According to ωB97M-V/SMD//B3LYP-D4, the HF-promoted aqueous hydrolysis of Si(OH)3-Cl at the Si-Cl bond (3 extra explicit H2O, [etchant] = 1 M, direct route, no adduct) (remark: this method missed its lab check) has a relative electronic energy of the pre-reactive complex (separated reactants set to zero) of -42.9 kJ/mol, an electronic energy of the transition state relative to the separated reactants (Si-O forms, Si-Cl breaks and 2 H transfers) of -12.7 kJ/mol and an Eel(product complex) − Eel(separated reactants) of -74.2 kJ/mol. According to ωB97M-V/SMD//B3LYP-D4, the aqueous cleavage of the Si-O bond of Si(OSiH3)2(OH)-OSiH3 (a cluster model of SiO2) by H3PO4 with H3O⁺ (3 further explicit waters, etchant at 1 mol/L, its parts already together, associative path) (remark: this method missed its lab check) has a relative electronic energy of the pre-reactive complex (separated reactants set to zero) of -39.1 kJ/mol, a TS1 electronic energy relative to the free reactants (Si-O bond forms) of -23.6 kJ/mol, an electronic energy of formation of the first intermediate (adduct) from the isolated reactants of -27.8 kJ/mol, a relative electronic energy of TS2 (H transfer, separated reactants as zero) of -4.8 kJ/mol, an INT2 (adduct) electronic energy relative to infinitely separated reactants of -13.7 kJ/mol and an electronic energy ΔE of the third reaction intermediate (adduct) measured from the separated reactants of -11.9 kJ/mol. At the ωB97M-V/SMD//B3LYP-D4 level, Si-N bond scission by aqueous H2SO4 in Si(OH)3-N(SiH3)2 (a model cluster for Si3N4) (3 more waters included explicitly, 1 mol dm⁻³ etchant with its components already associated, proceeds associatively) (remark: this method missed its lab check) shows a relative electronic energy of the pre-reactive complex (separated reactants set to zero) of -55.3 kJ/mol, an electronic energy of TS1 (Si–O bond formation and H transfer) relative to the separated reactants of -29.0 kJ/mol, an electronic energy change on forming the intermediate adduct from the isolated reactants of -55.1 kJ/mol, an electronic energy of TS2 (Si-N bond cleavage) relative to the separated reactants of -40.5 kJ/mol and an Eel(product complex) − Eel(separated reactants) of -67.5 kJ/mol. At the ωB97M-V/SMD//B3LYP-D4 level, the aqueous cleavage of the Si-O bond of Si(OH)F2-OSiH3 (a cluster model of SiO2) by water (helped by acetic acid) (3 further explicit waters, etchant at 1 mol/L, associative path) (remark: this method missed its lab check) shows a relative electronic energy of the pre-reactive complex (separated reactants set to zero) of -42.0 kJ/mol, a TS1 electronic energy relative to the free reactants (Si-O bond forms) of -33.1 kJ/mol, an electronic energy of formation of the first intermediate (adduct) from the isolated reactants of -46.4 kJ/mol, a relative electronic energy of TS2 (2 H transfers, separated reactants as zero) of -21.7 kJ/mol, an INT2 (adduct) electronic energy relative to infinitely separated reactants of -43.6 kJ/mol and a relative electronic energy of TS3 (H transfer, separated reactants set to zero) of -19.7 kJ/mol. At the ωB97M-V/SMD//B3LYP-D4 level, the aqueous-phase reaction in which HO2⁻ oxidizes the Ge-Ge bond of the germanium model cluster Ge(GeH3)3-GeH3 (3 additional explicit water molecules, 1 M etchant, stepwise oxidation) (remark: this method missed its lab check) shows a relative electronic energy of the pre-reactive complex (separated reactants set to zero) of -30.0 kJ/mol, an electronic energy of the intermediate relative to the separated reactants (with the bond broken and nothing in its place) of 2.8 kJ/mol, an electronic energy of the second transition state relative to the separated reactants (Ge-O forms and O-O breaks) of 59.9 kJ/mol and an Eel(product complex) − Eel(separated reactants) of -361.9 kJ/mol. At the ωB97M-V/SMD//B3LYP-D4 level, the aqueous cleavage of the Si-H bond of Si(OH)-H on an edge of a ten-atom cage cut from silicon and capped with H, as on a (100) face (a cluster model of silicon) by HF2⁻ (3 added explicit waters, c(etchant) = 1 mol/L, along the associative path) (remark: this method missed its lab check) shows a relative electronic energy of the pre-reactive complex (separated reactants set to zero) of -40.8 kJ/mol, an electronic energy of the first saddle point (Si–F bond making with 2 H transfers) relative to the separated-reactant asymptote of -16.2 kJ/mol, an electronic energy change on forming the intermediate adduct from the isolated reactants of -29.2 kJ/mol, an electronic energy of the second transition state relative to the separated reactants (Si-H breaks and 2 H transfers) of 29.5 kJ/mol and an Eel(product complex) − Eel(separated reactants) of -99.5 kJ/mol. According to ωB97M-V/SMD//B3LYP-D4, Ge–Ge scission by F⁻ in aqueous media (germanium modeled as the GeH2(OH)–GeH3 cluster) (3 added explicit waters, c(etchant) = 1 mol/L, along the associative path) (remark: this method missed its lab check) has a relative electronic energy of the pre-reactive complex (separated reactants set to zero) of -39.2 kJ/mol, an electronic energy of formation of the first intermediate (adduct) from the isolated reactants of -21.9 kJ/mol, an electronic energy of transition state 2, where the germanium–germanium bond breaks, relative to infinitely separated reactants of 47.6 kJ/mol, a relative electronic energy of the second intermediate (bond cleaved, new group at the center, separated reactants set to zero) of 48.5 kJ/mol, an electronic energy of the third intermediate relative to the separated reactants (with the bond broken and a new group on the center) of 44.5 kJ/mol and a ΔEel(TS4, H transfer) vs. separated reactants of 74.4 kJ/mol. According to ωB97M-V/SMD//B3LYP-D4, the aqueous cleavage of the Si-N bond of Si(OSi(OH)3)(OH)2-NHSiH3 (a cluster model of nitride with silica on it) by acid hydrolysis with H3O⁺ (3 added explicit waters, c(etchant) = 1 mol/L, along the associative path) (remark: this method missed its lab check) has a relative electronic energy of the pre-reactive complex (separated reactants set to zero) of -62.8 kJ/mol, a TS1 electronic energy relative to the free reactants (Si-O bond forms) of -52.4 kJ/mol, an electronic energy of formation of the first intermediate (adduct) from the isolated reactants of -74.0 kJ/mol, a relative electronic energy of TS2 (H transfer, separated reactants as zero) of -59.0 kJ/mol, an INT2 (adduct) electronic energy relative to infinitely separated reactants of -60.8 kJ/mol and an electronic energy of the third transition state (Si–N bond breaking) with respect to the separated reactants of -47.7 kJ/mol. According to ωB97M-V/SMD//B3LYP-D4, the aqueous cleavage of the Ge-Si bond of Ge(SiH3)(OH)2-SiH3 (a cluster model of SiGe) by HF2⁻ (1 further explicit water, etchant at 1 mol/L, associative path) (remark: this method missed its lab check; with so few waters the separated reactants lie too high, so the etchant seems too reactive) has a relative electronic energy of the pre-reactive complex (separated reactants set to zero) of -42.6 kJ/mol, a TS1 electronic energy relative to the free reactants (Ge-F bond forms) of -13.3 kJ/mol, an electronic energy of formation of the first intermediate (adduct) from the isolated reactants of -24.7 kJ/mol, a relative electronic energy of the second intermediate (bond cleaved, new group at the center, separated reactants set to zero) of 74.7 kJ/mol, an electronic energy of TS3 (3 H transfers) relative to the separated reactants of 86.3 kJ/mol and an Eel(product complex) − Eel(separated reactants) of -90.0 kJ/mol. At the ωB97M-V/SMD//B3LYP-D4 level, the aqueous cleavage of the Si-F bond of Si(SiH3)3-F (a cluster model of silicon after a halogen's etch) by acid hydrolysis with H3O⁺ (1 further explicit water, etchant at 1 mol/L, direct path with no adduct) (remark: this method missed its lab check; with so few waters the separated reactants lie too high, so the etchant seems too reactive) shows a relative electronic energy of the pre-reactive complex (separated reactants set to zero) of -18.4 kJ/mol and an Eel(product complex) − Eel(separated reactants) of 23.4 kJ/mol. At the ωB97M-V/SMD//B3LYP-D4 level, the aqueous oxidation of the Si-H bond of Si(OSiH3)3-H (a cluster model of silicon's native oxide) by H2O2 with NH3 (multi-step oxidation pathway, 3 extra explicit waters, 1 mol L⁻¹ pre-associated etchant) (remark: this method missed its lab check) shows a relative electronic energy of the pre-reactive complex (separated reactants set to zero) of -29.0 kJ/mol, a TS1 electronic energy relative to the free reactants (Si-O bond forms) of -1.6 kJ/mol, an electronic energy change on forming the intermediate adduct from the isolated reactants of -48.4 kJ/mol, an electronic energy of the second transition state relative to the separated reactants (H-O forms, Si-H breaks and O-O breaks) of 23.5 kJ/mol and an Eel(product complex) − Eel(separated reactants) of -504.6 kJ/mol. According to ωB97M-V/SMD//B3LYP-D4, aqueous H2O2 oxidation, with HF participating, of the Si–Ge bond in a cluster mimicking SiGe (Si(GeH3)(OH)2-GeH3) (multi-step oxidation pathway, 3 extra explicit waters, 1 mol L⁻¹ pre-associated etchant) (remark: this method missed its lab check) has a relative electronic energy of the pre-reactive complex (separated reactants set to zero) of -47.4 kJ/mol, an electronic energy of the first saddle point (Si–O bond making with 3 H transfers) relative to the separated-reactant asymptote of 23.7 kJ/mol, an electronic energy change on forming the intermediate adduct from the isolated reactants of -5.6 kJ/mol, an electronic energy of the second transition state relative to the separated reactants (Ge-O forms, Si-Ge breaks, O-O breaks and H transfer) of 40.4 kJ/mol and an Eel(product complex) − Eel(separated reactants) of -521.0 kJ/mol. According to ωB97M-V/SMD//B3LYP-D4, the reaction of the silicon oxynitride model cluster Si(OSiH3)2(OH)-NHSiH3 with aqueous HF2⁻ to break the Si–N bond (3 added explicit waters, c(etchant) = 1 mol/L, along the associative path) (remark: this method missed its lab check) has a relative electronic energy of the pre-reactive complex (separated reactants set to zero) of -46.9 kJ/mol, a TS1 electronic energy relative to the free reactants (Si-F bond forms) of -14.1 kJ/mol, an electronic energy change on forming the intermediate adduct from the isolated reactants of -77.1 kJ/mol, an electronic energy of TS2 (Si-N bond cleavage) relative to the separated reactants of -60.6 kJ/mol and an Eel(product complex) − Eel(separated reactants) of -84.2 kJ/mol. At the ωB97M-V/SMD//B3LYP-D4 level, the aqueous cleavage of the Ga-As bond of Ga(OH)2(H2O)-AsH2 (a cluster model of GaAs) by acid hydrolysis with H3O⁺ (4 further explicit waters, etchant at 1 mol/L, hydrolysis) (remark: this method missed its lab check; includes the metal's uptake of water; the metal may hold too few waters) shows a relative electronic energy of the pre-reactive complex (separated reactants set to zero) of -95.9 kJ/mol, an electronic energy of the first transition state relative to the separated reactants (3 H transfers) of -7.9 kJ/mol, an electronic energy of the intermediate relative to the separated reactants (with the bond whole and no new group other than water on the metal) of -67.8 kJ/mol and an Eel(product complex) − Eel(separated reactants) of -67.3 kJ/mol. At the ωB97M-V/SMD//B3LYP-D4 level, the aqueous cleavage of the Si-N bond of Si(NH2)3-NH2 (a cluster model of silicon nitride) by H2PO4⁻ (3 further explicit waters, etchant at 1 mol/L, associative path) (remark: this method missed its lab check) shows a relative electronic energy of the pre-reactive complex (separated reactants set to zero) of -54.4 kJ/mol, a TS1 electronic energy relative to the free reactants (Si-O bond forms) of -35.6 kJ/mol, an electronic energy of formation of the first intermediate (adduct) from the isolated reactants of -89.8 kJ/mol, an INT2 (adduct) electronic energy relative to infinitely separated reactants of -94.6 kJ/mol, an electronic energy of TS2 (Si-N bond cleavage) relative to the separated reactants of -75.4 kJ/mol and an Eel(product complex) − Eel(separated reactants) of -157.5 kJ/mol. At the ωB97M-V/SMD//B3LYP-D4 level, the Si–Cl bond-breaking reaction in the aqueous acid hydrolysis of Si(OH)3-Cl by H3O⁺ (3 added explicit waters, c(etchant) = 1 mol/L, along the associative path) (remark: this method missed its lab check; probably too high, as the hydronium must stay beside the bond) shows a relative electronic energy of the pre-reactive complex (separated reactants set to zero) of -37.2 kJ/mol, a TS1 electronic energy relative to the free reactants (Si-O bond forms) of -11.4 kJ/mol, an electronic energy change on forming the intermediate adduct from the isolated reactants of -27.1 kJ/mol, a ΔE(TS2, Si–Cl cleavage + H transfer) vs. separated reactants of -10.2 kJ/mol and an Eel(product complex) − Eel(separated reactants) of -50.0 kJ/mol. According to ωB97M-V/SMD//B3LYP-D4, the breaking of the Ge-Sn bond in a cluster model of GeSn, Ge(OH)3-SnH3, on reaction with HF2⁻ in the aqueous phase (3 added explicit waters, c(etchant) = 1 mol/L, along the associative path) (remark: this method missed its lab check) has a relative electronic energy of the pre-reactive complex (separated reactants set to zero) of -50.0 kJ/mol, a TS1 electronic energy relative to the free reactants (Ge-F bond forms) of -22.5 kJ/mol, an electronic energy of formation of the first intermediate (adduct) from the isolated reactants of -31.6 kJ/mol, an electronic energy of TS2 (Ge-Sn bond cleavage) relative to the separated reactants of 43.0 kJ/mol, a relative electronic energy of the second intermediate (bond cleaved, new group at the center, separated reactants set to zero) of 32.0 kJ/mol and an electronic energy of the third transition state relative to the separated reactants (Ge-F forms and H transfer) of 43.7 kJ/mol. According to ωB97M-V/SMD//B3LYP-D4, the breaking of the Si-O bond in a cluster model of SiO2, Si(OH)3-OSiH3, on reaction with H2F3⁻ in the aqueous phase (3 added explicit waters, c(etchant) = 1 mol/L, along the associative path) (remark: this method missed its lab check) has a relative electronic energy of the pre-reactive complex (separated reactants set to zero) of -63.9 kJ/mol, an electronic energy of TS1 (Si–F bond formation and H transfer) relative to the separated reactants of -25.0 kJ/mol, an electronic energy of formation of the first intermediate (adduct) from the isolated reactants of -57.2 kJ/mol, a relative electronic energy of TS2 (H transfer, separated reactants as zero) of -43.0 kJ/mol, an INT2 (adduct) electronic energy relative to infinitely separated reactants of -54.0 kJ/mol and a relative electronic energy of TS3 (H transfer, separated reactants set to zero) of -37.3 kJ/mol. At the ωB97M-V/SMD//B3LYP-D4 level, the reaction in which H2O2 oxidizes the Si-Si bond of the silicon model cluster SiH(SiH3)2-SiH3 in water (3 additional explicit water molecules, 1 M etchant, stepwise oxidation) (remark: this method missed its lab check) shows a relative electronic energy of the pre-reactive complex (separated reactants set to zero) of -22.7 kJ/mol, an electronic energy of the first saddle point (Si–O bond making with 2 H transfers) relative to the separated-reactant asymptote of 51.5 kJ/mol, an electronic energy of the intermediate relative to the separated reactants (with the bond whole) of 49.5 kJ/mol, an electronic energy of the second transition state relative to the separated reactants (Si-O forms, Si-Si breaks, O-O breaks and H transfer) of 79.0 kJ/mol and an Eel(product complex) − Eel(separated reactants) of -508.8 kJ/mol. According to ωB97M-V/SMD//B3LYP-D4, GaN etching in water (cluster Ga(OH)2(H2O)-NHGa(OH)2(H2O), Ga-N bond broken by 2 HF) (3 extra explicit H2O, [preassociated etchant] = 1 M, via initial coordination of the entering group to the metal) (remark: this method missed its lab check; includes the metal's uptake of water; the metal may hold too few waters; forms with a further bridge, which can be much lower, were left out) has a relative electronic energy of the pre-reactive complex (separated reactants set to zero) of -110.4 kJ/mol, an electronic energy of TS1 (Ga–F bond formation and H transfer) relative to the separated reactants of -85.1 kJ/mol, an electronic energy of the 1st intermediate (target bond intact, non-water ligand added to the metal) minus the sum of the electronic energies of the isolated reactants of -111.7 kJ/mol, a second-transition-state electronic energy ΔE measured from the isolated reactants (Ga–F bond making) of -95.2 kJ/mol, a ΔEel of INT2 vs. separated reactants (scissile bond intact, new non-aqua ligand on the metal) of -157.6 kJ/mol and an Eel(product complex) − Eel(separated reactants) of -155.1 kJ/mol. At the ωB97M-V/SMD//B3LYP-D4 level, the reaction in which H2SO5 oxidizes the Si-Si bond of the silicon model cluster Si(SiH3)2(OH)-SiH3 in water (multi-step oxidation pathway, 3 extra explicit waters, 1 mol L⁻¹ pre-associated etchant) (remark: this method missed its lab check) shows a relative electronic energy of the pre-reactive complex (separated reactants set to zero) of -38.3 kJ/mol, an electronic energy of TS1 (Si–O bond formation and H transfer) relative to the separated reactants of 31.0 kJ/mol, an electronic energy change on forming the intermediate adduct from the isolated reactants of 28.1 kJ/mol, an electronic energy of the second transition state relative to the separated reactants (Si-O forms, Si-Si breaks, O-O breaks and H transfer) of 34.7 kJ/mol and an Eel(product complex) − Eel(separated reactants) of -574.3 kJ/mol. According to ωB97M-V/SMD//B3LYP-D4, the breaking of the Si-O bond in a cluster model of SiO2, SiF3-OSiH3, on reaction with H2PO4⁻ in the aqueous phase (3 added explicit waters, c(etchant) = 1 mol/L, along the associative path) (remark: this method missed its lab check) has a relative electronic energy of the pre-reactive complex (separated reactants set to zero) of -32.8 kJ/mol, an electronic energy of formation of the first intermediate (adduct) from the isolated reactants of -80.5 kJ/mol, a second-transition-state electronic energy ΔE measured from the isolated reactants (Si–O bond making) of -58.5 kJ/mol, an INT2 (adduct) electronic energy relative to infinitely separated reactants of -90.0 kJ/mol, an electronic energy of TS3 (2 H transfers) relative to the separated reactants of -55.3 kJ/mol and an electronic energy ΔE of the third reaction intermediate (adduct) measured from the separated reactants of -59.8 kJ/mol. At the ωB97M-V/SMD//B3LYP-D4 level, the breaking of the Si-O bond in a cluster model of SiO2, Si(OSiH3)3-OH, on reaction with NH2O⁻ in the aqueous phase (3 added explicit waters, c(etchant) = 1 mol/L, along the associative path) (remark: this method missed its lab check) shows a relative electronic energy of the pre-reactive complex (separated reactants set to zero) of -96.0 kJ/mol, a TS1 electronic energy relative to the free reactants (Si-O bond forms) of -40.7 kJ/mol, an electronic energy of formation of the first intermediate (adduct) from the isolated reactants of -96.3 kJ/mol, a second-transition-state electronic energy ΔE measured from the isolated reactants (Si–O bond making) of -54.5 kJ/mol, an INT2 (adduct) electronic energy relative to infinitely separated reactants of -74.2 kJ/mol and a relative electronic energy of TS3 (Si–O scission with H transfer, separated reactants = 0) of -53.0 kJ/mol. At the ωB97M-V/SMD//B3LYP-D4 level, the aqueous cleavage of the Si-O bond of Si(OH)3-OGa(OH)2(H2O) (a cluster model of a silicate of Ga) by water (helped by H3PO4) (3 further explicit waters, etchant at 1 mol/L, associative path) (remark: this method missed its lab check; includes the metal's uptake of water; the metal may hold too few waters; forms with a further bridge, which can be much lower, were left out) shows a relative electronic energy of the pre-reactive complex (separated reactants set to zero) of -101.0 kJ/mol, a TS1 electronic energy relative to the free reactants (Si-O bond forms) of -40.8 kJ/mol, an electronic energy of formation of the first intermediate (adduct) from the isolated reactants of -44.6 kJ/mol, a relative electronic energy of TS2 (2 H transfers, separated reactants as zero) of -24.4 kJ/mol, an INT2 (adduct) electronic energy relative to infinitely separated reactants of -46.8 kJ/mol and an electronic energy of TS3 (2 H transfers) relative to the separated reactants of -34.5 kJ/mol. According to ωB97M-V/SMD//B3LYP-D4, the aqueous cleavage of the B-N bond of B(OH)2-NHB(NH2)2 (a cluster model of boron nitride) by HF with H3O⁺ (3 more waters included explicitly, 1 mol dm⁻³ etchant with its components already associated, proceeds associatively) (remark: this method missed its lab check) has a relative electronic energy of the pre-reactive complex (separated reactants set to zero) of -90.7 kJ/mol, an electronic energy of TS1 (B–F bond formation and H transfer) relative to the separated reactants of -64.6 kJ/mol, an electronic energy of formation of the first intermediate (adduct) from the isolated reactants of -83.6 kJ/mol, a relative electronic energy of TS2 (H transfer, separated reactants as zero) of -66.0 kJ/mol, an INT2 (adduct) electronic energy relative to infinitely separated reactants of -107.7 kJ/mol and an electronic energy of the third transition state (B–N bond breaking) with respect to the separated reactants of -101.6 kJ/mol. At the ωB97M-V/SMD//B3LYP-D4 level, silicon nitride Si-N scission by OH⁻ with N(CH3)4⁺ (aqueous, cluster model Si(NH2)2F-NHSiH3) (3 more waters included explicitly, 1 mol dm⁻³ etchant with its components already associated, proceeds associatively) (remark: this method missed its lab check) shows a relative electronic energy of the pre-reactive complex (separated reactants set to zero) of -44.7 kJ/mol, an electronic energy of TS1 (Si–O bond formation and H transfer) relative to the separated reactants of -24.0 kJ/mol, an electronic energy of formation of the first intermediate (adduct) from the isolated reactants of -95.9 kJ/mol, a relative electronic energy of TS2 (H transfer, separated reactants as zero) of -34.5 kJ/mol, an INT2 (adduct) electronic energy relative to infinitely separated reactants of -59.7 kJ/mol and an electronic energy of the third transition state (Si–N bond breaking) with respect to the separated reactants of -50.7 kJ/mol. At the ωB97M-V/SMD//B3LYP-D4 level, the aqueous cleavage of the Si-O bond of Si(OH)2-O in the ring Si(OH)2O(Si(OH)2O)3 (a cluster model of SiO2) by OH⁻ (3 added explicit waters, c(etchant) = 1 mol/L, along the associative path) (remark: this method missed its lab check) shows a relative electronic energy of the pre-reactive complex (separated reactants set to zero) of -131.4 kJ/mol, an electronic energy of TS1 (Si–O bond formation and H transfer) relative to the separated reactants of -92.9 kJ/mol, an electronic energy change on forming the intermediate adduct from the isolated reactants of -110.2 kJ/mol, an electronic energy of TS2 (Si-O bond cleavage) relative to the separated reactants of -91.1 kJ/mol and an Eel(product complex) − Eel(separated reactants) of -117.5 kJ/mol. According to ωB97M-V/SMD//B3LYP-D4, aqueous Si-O scission with F⁻ as the etching species (Si(OSiH3)3-OH cluster for SiO2) (3 added explicit waters, c(etchant) = 1 mol/L, along the associative path) (remark: this method missed its lab check) has a relative electronic energy of the pre-reactive complex (separated reactants set to zero) of -55.6 kJ/mol, a TS1 electronic energy relative to the free reactants (Si-F bond forms) of -40.5 kJ/mol, an electronic energy change on forming the intermediate adduct from the isolated reactants of -62.3 kJ/mol, a ΔE(TS2, Si–O cleavage + H transfer) vs. separated reactants of 25.1 kJ/mol and an Eel(product complex) − Eel(separated reactants) of -62.0 kJ/mol. At the ωB97M-V/SMD//B3LYP-D4 level, the cleavage of the Ga–As bond by HBr in water for the Ga(OH)2(H2O)-AsH2 cluster model of GaAs (3 extra explicit H2O, [preassociated etchant] = 1 M, via initial coordination of the entering group to the metal) (remark: this method missed its lab check; includes the metal's uptake of water; the metal may hold too few waters) shows a relative electronic energy of the pre-reactive complex (separated reactants set to zero) of -99.2 kJ/mol, a TS1 electronic energy relative to the free reactants (Ga-Br bond forms) of -83.8 kJ/mol, an electronic energy of the 1st intermediate (target bond intact, non-water ligand added to the metal) minus the sum of the electronic energies of the isolated reactants of -108.1 kJ/mol, a relative electronic energy of TS2 (H transfer, separated reactants as zero) of -23.4 kJ/mol, a ΔEel of INT2 vs. separated reactants (scissile bond intact, new non-aqua ligand on the metal) of -59.0 kJ/mol and an electronic energy of the third transition state (Ga–As bond breaking) with respect to the separated reactants of -73.6 kJ/mol. According to ωB97M-V/SMD//B3LYP-D4, Ge-Ge bond scission by HF(aq) in GeH(SiH3)2-GeH3 (a molecular model of SiGe) (3 extra explicit H2O, [etchant] = 1 M, direct route, no adduct) (remark: this method missed its lab check) has a relative electronic energy of the pre-reactive complex (separated reactants set to zero) of -22.8 kJ/mol, an electronic energy of the transition state relative to the separated reactants (Ge-F forms, Ge-Ge breaks and 4 H transfers) of 128.6 kJ/mol and an Eel(product complex) − Eel(separated reactants) of 0.2 kJ/mol. According to ωB97M-V/SMD//B3LYP-D4, Si–O bond cleavage in SiH2(OSiH3)–OSiH3 (HSQ cluster model) by OH⁻ in aqueous solution (3 added explicit waters, c(etchant) = 1 mol/L, along the associative path) (remark: this method missed its lab check) has a relative electronic energy of the pre-reactive complex (separated reactants set to zero) of -23.8 kJ/mol, an electronic energy of TS1 (Si–O bond formation and H transfer) relative to the separated reactants of -24.0 kJ/mol, an electronic energy change on forming the intermediate adduct from the isolated reactants of -83.2 kJ/mol, an electronic energy of TS2 (Si-O bond cleavage) relative to the separated reactants of -58.8 kJ/mol and an Eel(product complex) − Eel(separated reactants) of -75.8 kJ/mol. According to ωB97M-V/SMD//B3LYP-D4, the aqueous cleavage of the Si-O bond of Si(OSiH3)2(CH3)-OSiH3 (a cluster model of a low-k organosilicate) by water (helped by NH4⁺) (3 added explicit waters, c(etchant) = 1 mol/L, along the associative path) (remark: this method missed its lab check) has a relative electronic energy of the pre-reactive complex (separated reactants set to zero) of -32.0 kJ/mol, an electronic energy of the first saddle point (Si–O bond making with 2 H transfers) relative to the separated-reactant asymptote of 43.0 kJ/mol, an electronic energy change on forming the intermediate adduct from the isolated reactants of 34.2 kJ/mol, a ΔE(TS2, Si–O cleavage + H transfer) vs. separated reactants of 34.1 kJ/mol and an Eel(product complex) − Eel(separated reactants) of -27.9 kJ/mol.